SrMgRh2Ge2 in P4mm, Ga substituting for Ge (site 1 of 2), 1 in 8 by r2SCAN+SOC → energy of substitution 0.0 eV
Ga₄In₂P₅Sb in Cm, #8, Sn_Ga defect (site 4 of 4), 1 out of 12 by r²SCAN → energy of substitution 1.7 eV
ordered Sn₀.₂₅Ge₀.₇₅Te in Pm, #6, B_Ge defect (site 2 of 3), 1 out of 12 by PET-OMat-S (machine-learned potential) (remark: doubtful: it includes the strain energy of another functional's geometry) → energy of substitution 2.4 eV
Cu₂BaO₂ in I4₁/amd, #141, Rh_Cu defect, 1 out of 12 by r²SCAN → energy of substitution 1.5 eV
Co2PtTe4 in I41/amd, P substituting for Te, 1 in 16 by HSE06 (remark: doubtful: it includes the strain energy of another functional's geometry) → energy of substitution 0.8 eV
Sn₂Pb₅Se₂Te₅ in Cm, #8, Sb_Pb defect (site 5 of 5), 1 out of 15 by PBEsol → energy of substitution 1.1 eV
Bi₂In₂Ba₂P in C2/m, #12, Si_Bi defect, 1 out of 8 by PBEsol (remark: doubtful) → energy of substitution 1.0 eV
Al₃In₄P₃As₄ in Cm, #8, Hg_Al defect (site 2 of 3), 1 out of 9 by HSE06 → energy of substitution 2.2 eV
CuNi₆Ge in P6̄m2, #187, Fe_Ni defect (site 1 of 2), 1 out of 18 by MS-PBEl (remark: doubtful: it includes the strain energy of another functional's geometry) → energy of substitution -0.1 eV
1T-HfS2 in P-3m1, Ir substituting for Hf, 1 in 9 by LDA (remark: doubtful: it includes the strain energy of another functional's geometry) → energy of substitution 4.7 eV
ordered Ba₂.₅Sr₀.₅Mg₂ in P4/mmm, #123, Sn_Mg defect (site 1 of 2), 1 out of 16 by r²SCAN (remark: doubtful) → energy of substitution -1.4 eV
SnHgAs₂ in I4̄2d, #122, Sb_Sn defect, 1 out of 8 by r2SCAN+rVV10 → energy of substitution 1.0 eV
stannite-type ZnCu₂SiTe₄, Ti_Zn defect, 1 out of 5 by HSE06 (remark: doubtful: it includes the strain energy of another functional's geometry) → energy of substitution -0.1 eV
Cr3Si-type SnMo₃, Y_Sn defect, 1 out of 8 by MACE-MPA-0 (machine-learned potential) → energy of substitution 2.1 eV
AgYTe₂O₈ in I4̄, #82, Se_Te defect (site 1 of 2), 1 out of 8 by PBEsol → energy of substitution 0.8 eV
Sc₄C₂SbP in P6̄m2, #187, Bi_Sb defect, 1 out of 4 by r2SCAN-L (remark: doubtful: it includes the strain energy of another functional's geometry) → energy of substitution 0.3 eV
Pb4SnS5 in C2/m, As substituting for S (next to 5 Pb and 1 Sn), 1 in 15 by r2SCAN+rVV10 (remark: doubtful: it includes the strain energy of another functional's geometry) → energy of substitution 1.3 eV
Chevrel-phase BiMo₆Se₈, Br_Se defect (4-fold site), 1 out of 16 by PET-MAD-S 1.6 (machine-learned potential) → energy of substitution -0.1 eV
Pt₂TiS₂Se₄ in P3̄m1, #164, Cl_Se defect (site 1 of 2), 1 out of 16 by r2SCAN+D3(BJ) → energy of substitution 0.2 eV
Al₃Ni in Pmmm, #47, Zn_Ni defect, 1 out of 8 by r²SCAN (remark: doubtful) → energy of substitution 1.2 eV
NiIr₂Zr in P4/mmm, #123, Ag_Ni defect, 1 out of 8 by MACE-MPA-0 (machine-learned potential) → energy of substitution 1.1 eV
W₃La₂O₁₂ in C2/c, #15, Cr_W defect (4-fold site), 1 out of 6 by r²SCAN → energy of substitution 2.1 eV
AuBa₂O₂Br in R3̄m, #166, Te_Br defect, 1 out of 4 by r²SCAN → energy of substitution 3.2 eV
B19 PdTi, Hf_Ti defect, 1 out of 16 by PBEsol → energy of substitution -0.1 eV
corundum-type Ti2O3 in R-3c, Hf substituting for Ti, 1 in 16 by r²SCAN (remark: doubtful) → energy of substitution 0.0 eV
In2GaAs2Sb in P-3m1, Ge substituting for Ga, 1 in 4 by r2SCAN+rVV10 (remark: doubtful: it includes the strain energy of another functional's geometry) → energy of substitution 0.4 eV
Ag2SiS3 in Cmc21, Ga substituting for Si, 1 in 6 by LDA (remark: doubtful: it includes the strain energy of another functional's geometry) → energy of substitution 0.3 eV
Zn₆S₃Se₂Te in Cm, #8, P_S defect (site 2 of 3), 1 out of 9 by r2SCAN+D3(BJ) → energy of substitution 2.2 eV
Ag2ZnGeSe4 in I-4, B substituting for Ge, 1 in 5 by HSE06 (remark: doubtful: it includes the strain energy of another functional's geometry) → energy of substitution 1.7 eV
AuTaHf₂ in P4/mmm, #123, Mn_Ta defect, 1 out of 8 by r²SCAN (remark: doubtful: a missing or small moment may come from starting with too little spin, or none) → energy of substitution 0.3 eV
Zn₅HgS₄Te₂ in R3, #146, P_S defect (site 1 of 2), 1 out of 8 by HSE06 (remark: doubtful: it includes the strain energy of another functional's geometry) → energy of substitution 2.3 eV
SrTa4O11 in P6322, Ge substituting for O (site 3 of 3), 1 in 22 by MACE-MPA-0 (machine-learned potential) → energy of substitution 7.5 eV